Compound & Symmetry & Case & Method & Remark & Result \\
\hline
aqueous cleavage of the Si-Si bond of SiH3-SiH3 (a cluster model of silicon) by F⁻ & - & plus 4 explicit H2O, etchant conc. 1 M, proceeding associatively & LC-ωPBE-D3(BJ)/SMD//B3LYP-D4 & this method missed its lab check; rough, as its top isn't a saddle & Gibbs free energy barrier at 25 °C (largest rise from the reactants or any preceding minimum) 104.7 kJ/mol; log10 k (Eyring, per bond, k in s⁻¹, 25 °C, 1 M etchant) -5.5 \\
an SnS-type monolayer of PbGeTe2 (Ge and Te above, Pb and Te below) & - & uniform polarization reversal at fixed lattice, s is the path length over all atoms & r2SCAN+rVV10 & not checked against measurements & metal polar displacement (armchair, s = 0.81 Å) -0.23 Å; metal polar displacement (armchair, s = 0.93 Å) -0.29 Å; metal polar displacement (armchair, s = 1.03 Å) -0.33 Å \\
bilayer of GaSe-type Ga2SSe (Se-Ga-Ga-S from the bottom) on GaS midway between AbbA BaaB and AbbA CbbC stacking & - & stacking notation starts at the bottom, capitals mark anions, common in-plane lattice imposed on the layers & HSE06-D3(BJ) on r2SCAN+rVV10 geometries & not checked against measurements & potential step ΔV (upper minus lower vacuum) -215.7 mV \\
MoO2(HBr)(NH2)Br* → MoO2(NH2)Br* + HBr* on the Mo/N-terminated β-Mo2N(001) surface & - & - & harmonic transition-state theory on rev-vdW-DF2 & this method missed its lab check on barriers; the program warned about an electronic state; no saddle was found on the path & log10 k_f(200 °C) in s⁻¹ 11.1; log10 k_f(300 °C) in s⁻¹ 11.7; log10 k_f(400 °C) in s⁻¹ 12.2; log10 of the reverse rate constant in s⁻¹ at 300 °C, per site at unit coverages 10.1 \\
W & Pm-3n, no. 223 & vacancy-mediated Pd diffusion, substitutional on the W site, paired with V_W & RPBE on r2SCAN geometries & the same calculation in r2SCAN missed its lab check on differences between solutes & diffusion activation energy at the equilibrium vacancy concentration 6.23 eV; diffusion activation energy at constant vacancy concentration 2.77 eV \\
ordered Hf0.5Zr0.5O2 & Pc, no. 7 & F(O)–Ti(Hf), polar orthorhombic phase, Hf and Zr in alternate (001) planes, charge 0, spin 1/2, on the O site with 2 Hf and 1 Zr at a mean 2.11 Å, about C1 symmetry, nucleus: Hf with 7 O at 2.02 to 2.29 Å, 3.72 Å from the atom with the most spin & HSE06 & - & Voronoi spin population of the atom 0.001 electrons; N_d↑ − N_d↓ in the atom's PAW sphere 0.001 electrons \\
amorphous HfO2 with 6.7 F per nm² & - & Cl atom (bonded to Ta, and to Hf of the surface; one of 2 alike) of intact adsorbed TaCl5, coverage 0.84 per nm² & r2SCAN on r2SCAN+rVV10 geometries & one small patch, and a learned potential made the glass; the surface is metastable, as it has a lower form & ground-state q_Bader(Cl) -0.61 e; Bader charge on core-ionised Cl, counting the hole's positive charge 0.05 e; adsorbate's uptake of Bader electrons in response to core ionisation (overstates the charge transfer) 0.13; max–min spread in initial-state Cl 2p3/2 chemical shifts among like atoms 0.15 eV \\
rhombohedral Bi2Se3 & R-3m, no. 166 & Pt(i) center & HSE06 & a lower state may be missing; spin-orbit coupling matters here, and is left out; less sure for a partly filled d or f shell; this method missed its lab check & (0/2+) CTL above the VBM 0.44 eV; (0/2+) CTL below the CBM 0.40 eV \\
amorphous In-Ga-O with In:Ga = 1:5 & - & O atom (neighbours Ga at 1.82 Å (which has 4 O), Ga at 1.86 Å (5 O), Ga at 2.10 Å (5 O); 2.21 Å from the defect) at an O vacancy (charge +2; the missing O was bonded to 3 Ga; nearest metals Ga at 2.0 Å, Ga at 2.0 Å, Ga at 2.3 Å, Ga at 2.8 Å and Ga at 3.0 Å) & HSE06 ΔSCF on r2SCAN geometries & not checked against measurements; a learned potential made the glass; without the cell's charged background, about 0.2 eV higher per unit of positive charge & XPS chemical shift ΔE_b of the O 1s level relative to its mean in the defect-free film 0.49 eV \\
amorphous oxide with a metal composition of In:Ga:Zn = 3:1:1 & - & O atom (bonded to 2 In and 2 Zn; 2.81 Å from the defect) at an O vacancy (charge 0; the missing O was bonded to 2 In and 2 Zn; nearest metals Zn at 1.4 Å, Zn at 1.5 Å, In at 2.4 Å, In at 2.6 Å and Zn at 3.6 Å) & r2SCAN & not checked against measurements; a learned potential made the glass; with the core hole its sign may differ & initial-state O 1s binding energy relative to the average for oxygen in the defect-free film 0.42 eV; O 1s binding energy shift without final-state effects, relative to the same atom in the absence of the defect -0.03 eV \\
alpha-quartz SiO2 & P3221 & Zr on Si's site next to Zr on Si's site, charge +1, spin 1/2, about C1 symmetry, nucleus: O with 2 Zr at 2.10 to 2.17 Å, with the most spin & r2SCAN on HSE06 geometries & - & ¹⁷O quadrupole coupling constant -14.3 MHz; Voronoi spin population of the atom 0.842 electrons \\
diffusion of the pair of substitutional Al and a vacancy on Ta sites along the Σ7 (21-30) twin boundary in WC-type TaN & - & - & r2SCAN & not checked against measurements; not relaxed in its magnetic state & energy change on moving the defect from bulk TaN to the boundary (negative if energetically favourable) -1.44 eV \\
the aqueous cleavage of the Ge-Ge bond of Ge(OGeH3)2(GeH3)-GeH3 (a cluster model of germanium under its native oxide) by HF & - & 3 further explicit waters, etchant at 1 mol/L, associative path & ωB97M-V/SMD//B3LYP-D4 & this method missed its lab check; no saddle was found, so a constrained structure stands in for it & ΔG(TS2, Ge–Ge cleavage) vs. separated reactants at 25 °C 123.8 kJ/mol \\
additional cobalt atom in the amorphous Hf2Si2O5N2 matrix & - & q = -1, E_F = E_g/2 above the VBM, average of the lowest-energy sites of all cells & HSE06 on r2SCAN geometries & not checked against measurements; a learned potential made the glass & incorporation energy relative to an isolated Co atom -0.45 eV \\
clean MgO(100) slab & - & reaction MgCl2* + N2H4(g) → MgCl2(N2H4)* at a top Mg atom (originally bonded to 5 O), 1.41 nm^2 surface supercell & r2SCAN+rVV10 & not checked against measurements; a state may be metastable & reaction energy ΔE for taking up the ligand -1.16 eV \\
amorphous Ga-Zn-O with Ga:Zn = 1:5 & - & O atom (of a hydroxyl; neighbours Zn at 2.00 Å (which has 4 O), Zn at 2.01 Å (4 O), Zn at 2.04 Å (4 O); H at 0.975 Å; 0.98 Å from the defect) at interstitial H (charge -1; as a hydroxyl; nearest metals Zn at 2.2 Å, Zn at 2.4 Å, Zn at 2.4 Å, Zn at 2.4 Å and Zn at 2.8 Å) & r2SCAN & not checked against measurements; a learned potential made the glass; it may ionize in a larger cell; metals trap two of the electrons, and in HSE06 such forms are almost never as stable as charge +1; includes a lasting rearrangement of the glass; without the cell's charged background, about 0.2 eV higher per unit of positive charge; with the core hole its sign may differ & initial-state O 1s binding energy relative to the average for oxygen in the defect-free film 1.20 eV; O 1s binding energy shift without final-state effects, relative to the same atom in the absence of the defect 0.97 eV \\